Calculated properties

r²SCAN gives ScBi2InO6 [R3] a hole eff. mass (directional harmonic avg.) of 3.104 m₀, a Voigt–Reuss–Hill shear modulus of 36.60 GPa, a VRH-averaged elastic modulus E of 96.15 GPa, an elastic modulus C11 of 175.6 GPa, an elastic modulus C12 of 97.46 GPa and an elastic modulus C13 of 36.58 GPa. GGA-PBEsol gives Ca2IrH5 [I4mm] a hole eff. mass (directional harmonic avg.) of 1.004 m₀, a Voigt–Reuss–Hill shear modulus of 38.79 GPa, a VRH-averaged elastic modulus E of 94.15 GPa, an elastic modulus C11 of 99.63 GPa and an elastic modulus C12 of 36.15 GPa. r²SCAN+D3(BJ) predicts that Cd4Br3Cl5 [Pm] (remark: doubtful) has a hole eff. mass (directional harmonic avg.) of 1.266 m₀. r²SCAN gives In₂GaAlP₃Sb [Cm] a hole eff. mass (directional harmonic avg.) of 0.184 m₀, a frequency of the highest optical mode at Γ in the computed cell of 383.6 cm^-1 and an excess enthalpy over a mechanical mixture of R3m In₃AlP₃Sb and R3m Ga₃AlP₃Sb of 13.03 meV/atom. r²SCAN gives GaScInN3 [Imm2] a hole eff. mass (directional harmonic avg.) of 0.480 m₀. OFR2 predicts that Au₂SbAsS₄ [P1] has a hole eff. mass (directional harmonic avg.) of 0.477 m₀. WC gives SrSiN₂ [I4̄2d] a hole eff. mass (directional harmonic avg.) of 1.318 m₀. r²SCAN+D3(BJ) gives InAl₂Ga₃N₆ [P1] a hole eff. mass (directional harmonic avg.) of 0.550 m₀, a frequency of the highest optical mode at Γ in the computed cell of 751.1 cm^-1 and an excess enthalpy over a mechanical mixture of P31m InGa₅N₆ and P31m InAl₅N₆ of -1.539 meV/atom. r²SCAN+D3(BJ)-ATM predicts that Cs₂Li₂OIBr [I4mm] (remark: doubtful) has a hole eff. mass (directional harmonic avg.) of 1.882 m₀. rVV10 gives tetragonal antiperovskite Li₂HOCl (remark: doubtful) a hole eff. mass (directional harmonic avg.) of 1.484 m₀. GGA-PBEsol gives Cs4AgAuPAs [Cm] a hole eff. mass (directional harmonic avg.) of 0.846 m₀, a Voigt–Reuss–Hill shear modulus of 6.98 GPa, a VRH-averaged elastic modulus E of 18.66 GPa, a frequency of the highest optical mode at Γ in the computed cell of 293.1 cm^-1, an excess enthalpy over a mechanical mixture of Amm2 Cs₄Ag₂PAs and Amm2 Cs₄Au₂PAs of -1.038 meV/atom and a polycrystalline Poisson's ratio ν (Hill average) of 0.338. GGA-PBEsol predicts that MgCdZnS₃ [P6₃mc] has a hole eff. mass (directional harmonic avg.) of 0.611 m₀, a Voigt–Reuss–Hill shear modulus of 20.84 GPa, a VRH-averaged elastic modulus E of 56.37 GPa, an elastic modulus C11 of 91.86 GPa and an elastic modulus C12 of 51.12 GPa.